HfZrO4 (space group Pban) was studied in PBEsol, where its crystallographic density Dx equals 8.440 g/cm^3 and its average nearest-neighbor distance ⟨dNN⟩ equals 2.049 Å.